Computed values

formula	symmetry	functional	remark	net magnetization [μ_B/atom]
C<sub>2</sub>H<sub>4</sub>O<sub>2</sub>N<sub>2</sub>	P2<sub>1</sub>/c	r²SCAN+rVV10	-	0.0
Ti<sub>5</sub>NbIr<sub>6</sub>	Immm	r²SCAN	-	0.0
PrNb2Ir2	I4/mmm	GGA-PBEsol	4f moments left out	0.0
Ti4NbTe8	C2/m	r²SCAN	the magnetic order is undecided	0.2
Mg<sub>2</sub>Ga<sub>2</sub>O<sub>5</sub>	Pbcm	r²SCAN	-	0.0
VNi<sub>2</sub>Ir	I-4m2	r²SCAN	-	0.0
InSbS	C2/m	rev-vdW-DF2	-	0.0
Y<sub>2</sub>CuIn<sub>8</sub>	P4/mmm	r²SCAN	-	0.0
BaSnSb2	P21/m	r²SCAN+rVV10	-	0.0
Zr<sub>4</sub>InGe<sub>7</sub>	I-4m2	r²SCAN	-	0.0
ScCoNiSn	F-43m	r²SCAN	-	0.5
BiInO4	P21/c	r²SCAN	-	0.0
Cu<sub>2</sub>CdGeSe<sub>3</sub>S	Cm	r²SCAN	-	0.0
CsErFeSe<sub>3</sub>	Cmcm	r²SCAN	4f moments left out	0.0
In15ReSe16S8	P1	r²SCAN+rVV10	-	0.0
CsGaSe3	P21/c	GGA-PBEsol	-	0.0
LaSnO	P4/nmm	HSE	-	0.0
La<sub>4</sub>RuSi<sub>5</sub>O<sub>18</sub>	P1	r²SCAN	-	0.0
Nb<sub>2</sub>PtSe<sub>7</sub>	C2/m	r²SCAN+D4	-	0.0
Au2GeSe2S	Cmc21	r²SCAN+rVV10	-	0.0
La<sub>2</sub>ZnO<sub>4</sub>	P4<sub>2</sub>/ncm	r²SCAN	-	0.0
CaPdTeO<sub>6</sub>	P-31c	r²SCAN	-	0.0
YAgBi<sub>2</sub>	P4/nmm	r²SCAN	-	0.0
CuScSe<sub>2</sub>	C2/m	r²SCAN+rVV10	-	0.0